DFT results

zinc blende AlN with Zn on 4.17% of the cation sites and Ge on 4.17% of the cation sites, stress-free, one quasi-random Al44Zn2Ge2N48 cell
functional: r²SCAN+rVV10
effective CN of Al: 4.0
mean bond distance of Al to its bonded neighbours: 1.889 angstrom
effective CN of Ge: 4.0
mean bond distance of Ge to its bonded neighbours: 1.875 angstrom
effective CN of Zn: 4.0
mean bond distance of Zn to its bonded neighbours: 2.012 angstrom

4H-SiC, Mg–Mg defect pair (MgSi–MgSi), one Si(h) and one Si(k) site, total magnetic moment 5 μB in charge state +1 and 4 μB in charge state 0, metastable configuration for charge 0
functional: DFT-HSE06
remark: the spin is unsure
configuration-coordinate difference ΔQ between the q = +1 and q = 0 equilibrium geometries: 0.70 amu^½ Å
largest atomic displacement between the +1 and 0 charge states: 0.06 angstrom

WSi2 (I4/mmm), Ir diffusion by exchange with a vacancy, replacing tungsten, with a tungsten-site vacancy as its partner
functional: RPBE on r²SCAN geometries
remark: not checked against measurements; an upper bound; activation energies built on it missed their lab check
migration barrier within the (001) plane: 6.22 eV
Em (3D), upper bound: 8.28 eV
highest transition-state energy among the impurity hops, referenced to the ground-state impurity–vacancy complex: 3.87 eV

TS for the homogeneous vapor-phase exchange of ligands that converts TiF4 and GeH4 into TiHF3 and GeH3F, along the singlet reaction coordinate
functional: ωB97X-D3(BJ)
forming Ge–F bond length: 1.99 angstrom
Mayer bond order of the developing germanium–fluorine bond: 0.41

Bi diffusion in bulk Rh
functional: RPBE
remark: the same calculation in r2SCAN missed its lab check
total activation energy for diffusion: 2.94 eV

adsorbed Na monomer on Si(100)-(2×1) with one H at each end of every surface dimer
functional: transition-state theory on PBEsol with r²SCAN+rVV10's prefactor
remark: the same calculation in r2SCAN+rVV10 missed its lab check on barriers
single-path hopping rate in the second most favorable direction at 25 °C: 1.6e+06 s⁻¹
single-path hopping rate in the second most favorable direction at 100 °C: 2e+07 s⁻¹
single-path hopping rate in the second most favorable direction at 250 °C: 3.7e+08 s⁻¹
single-path hopping rate in the second most favorable direction at 400 °C: 1.9e+09 s⁻¹

bare hexagonal La2O3(0001), F atom (bonded to Mo; one of 3 alike) of intact adsorbed MoF6, coverage 0.83 per nm²
functional: r²SCAN ΔSCF on r²SCAN+rVV10 geometries
remark: its lab check passed, but had no case like this; partly dissociated, with a bond stretched by over 18%; at best metastable, as a reacted form is lower; a bond of the surface opens; a little less sure, as it converged slowly
F 1s core ionization energy (relative to the vacuum level of the surface with no adsorbate, calibrated using one experimental peak): 689.39 eV

hydroxylated α-Al2O3(0001), with 15.3 bridging OH per nm², band of the Si-O stretch of O bonded to two Al and Si (one mode per cell) at the reacting site after the step O-H* + SiPh(OMe)3 → O-SiPh(OMe)2* + MeOH, 1.4 nm² cell
functional: rev-vdW-DF2
remark: such values missed their lab check in r2SCAN+rVV10; the product may have lower forms
harmonic vibrational wavenumber ν̃: 940 cm^-1

m-HfO2, substitutional As impurity at the O site (AsO), Wyckoff 4e, neighbour shell 3 × Hf + 1 × O, d_avg = 2.19 Å
functional: DFT-r2SCAN
net atomic charge of As from Bader analysis, defect charge state -3: -1.49 e

C-doped AlSb (F-43m, 5.4×10²⁰ cm⁻³, 3.12% of Sb sites substituted), without spin-orbit coupling, r2SCAN+rVV10 cell size and shape kept as before doping, periodically spaced neutral dopants
functional: LAK on r²SCAN geometries
remark: the same calculation in HSE06 missed its lab check
hole conductivity effective mass: 0.431 m_0
unscreened Drude plasma energy: 1.31 eV

diffusion of the interstitial O along the coincidence interface of C54 TiSi2(001) with N-terminated wurtzite AlN(000-1), 4:9 surface cell match, 0.1° rotation, AlN strained by 2.5% and 1.9%, a < b < c setting
functional: DFT-r2SCAN
remark: this method missed its lab check; an idealized interface
migration energy barrier in the [110] direction: 1.55 eV
in-plane diffusion barrier ⊥ [110]: 1.55 eV
lowest activation energy for migration along the boundary minus that in the bulk: 1.09 eV
migration barrier in the easiest direction minus the bulk's, plus the segregation energy: -1.79 eV

diamond-cubic Ge, substitutional Cd impurity (CdGe), at the measured lattice, charge 0, spin 1, about C3v symmetry, nucleus: Ge with 3 Ge at 2.41 to 2.44 Å and 1 Cd at 2.57 Å, with the most spin, mean of 3 alike
functional: r²SCAN on HSE06 geometries
remark: probably depends on the cell's size; sensitive to the k-mesh
spin-up minus spin-down electron count in the atom's Voronoi cell: 0.156 electrons